Ni₂Fe(1 1 0) surface (space group I4/mmm), 8.7 Å slab by DFT (PBEsol) -> net magnetic moment μ 1.35 μ_B/atom
PtSe (space group P4₂/m) by HSE06 hybrid DFT -> theoretical band gap 0.97 eV
Pb₂KRbI₆ (space group R3), neutral interstitial K, supercell of 30 atoms by sX-LDA (remark: doubtful) -> total spin moment per cell 0.000 Bohr magnetons, maximum spin magnetic moment on a single atom 0.000 Bohr magnetons
Sc2TiMnSi2 (space group P-4m2) by DFT (PBEsol) -> D(E) averaged from about 0.4 eV below to about 0.4 eV above EF 0.841 states/eV per atom, near-EF spin polarization -4.41 %, maximum spin magnetic moment on a single atom 1.359 Bohr magnetons
Al₃MoSc₂ (space group R3̄m), neutral Mo-on-Sc antisite, supercell of 24 atoms by MS-B86bl -> D(E) averaged from about 0.4 eV below to about 0.4 eV above EF 0.691 states/eV per atom
Cs3RbIr2Cl2Br10 (space group Pmm2) by DFT-LDA -> D(E) averaged from about 0.4 eV below to about 0.4 eV above EF 0.878 states/eV per atom
CaSr₂I₆ (space group C2/m) by vdW-DF2 -> E_form -2.23 eV/atom
HgSb₂SeSCl₂ (space group Cm) by HSE06 hybrid DFT (remark: doubtful: it relaxed to a cell whose proportions differ from the given one's by over 8%) -> mixing enthalpy with respect to C2/m HgSb₂Se₂Cl₂ and C2/m HgSb₂S₂Cl₂ 1.552 meV per atom
SnAg₂BeTe₂S₂ (space group C2) by PET-OMat-S (machine-learned potential) -> bulk modulus K 43 GPa
AlAg₃CuTi (space group Amm2) by OFR2 (remark: doubtful: it includes the strain energy of another functional's geometry) -> mixing enthalpy with respect to Cmmm TiCu₄Al and Cmmm TiAg₄Al 39.66 meV per atom
CdSr₂AsSb (space group Cmc2₁), substitutional Se on the Sb site, 1/6 substitution by r2SCAN meta-GGA -> lattice parameter a 4.608 Å, length of lattice vector b 17.11 Å, cell parameter along the c axis 7.971 Å, average bond length at the dopant site (8 nearest neighbors) 3.288 Å, atomic volume change ΔΩ/Ω0 -0.404 %
Y3Sc3RhPbSi (space group P-6) by r2SCAN+rVV10 (remark: doubtful: it includes the strain energy of another functional's geometry) -> E_form -0.70 eV/atom
La4GeAsS2 (space group P2/m), neutral La vacancy (next to 1 As, 2 Ge and 3 S), 32-atom cell by DFT (PBEsol) -> D(E) averaged from about 0.4 eV below to about 0.4 eV above EF 0.386 states/eV per atom
Al₃Ru₆NbTi₂(101̄0) surface (space group P3̄m1), 11.1 Å slab by optB86b-vdW -> theoretical band gap 0.00 eV
GaZnPd₂Sr (space group I4̄m2), neutral Pd vacancy, supercell of 25 atoms by r2SCAN meta-GGA -> D(E) averaged from about 0.4 eV below to about 0.4 eV above EF 0.426 states/eV per atom
NiMoV₂ (space group P4/mmm) by HSE12 -> theoretical band gap 0.00 eV
InZnAu₂Ba(1 0 0) surface (space group I4̄m2), 9.0 Å slab by r2SCAN meta-GGA -> work function Φ 3.26 eV
Ga2Al2AsSb3 (space group P3m1), neutral Ga-on-Al antisite (site 2 of 2), 32-atom cell, from the pure elements by r2SCAN+SOC (remark: doubtful: it includes the strain energy of another functional's geometry) -> defect formation energy 0.08 eV
YZrBi (space group I4/mmm), (100) surface, 8.5 Å film by HSE06 hybrid DFT -> theoretical band gap 0.00 eV
PbCoIrO₆ (space group P312), neutral interstitial Pb, 27-atom cell, chemical potentials of the pure elements by DFT-LDA (remark: doubtful: it includes the strain energy of another functional's geometry) -> defect formation energy 0.17 eV
CaBi2S4, sheet by HSE06 hybrid DFT -> theoretical maximum gap around the Fermi energy 2.271 eV, theoretical energy gap between occupied and unoccupied states 2.271 eV
Pd₈BaP₂(0 0 1) surface (space group C2/m), 7.5 Å slab by MACE-MPA-0 (machine-learned potential) -> surface energy 1.11 J/m2
NbTa₂ (space group P3̄m1) by DFT (PBEsol) (remark: doubtful: two programs disagree under PBEsol) -> n at 589 nm 2.325
Ru₄TiSi₃ (space group Pmmm) by r2SCAN meta-GGA -> Voigt–Reuss–Hill shear modulus 116.5 GPa, Young's modulus (Voigt–Reuss–Hill average) 305.3 GPa, Hill-averaged Poisson ratio 0.310, vL (polycrystal) 6.987 km s⁻¹, polycrystalline shear wave velocity 3.668 km s⁻¹, elastic Debye temperature θD 521.4 K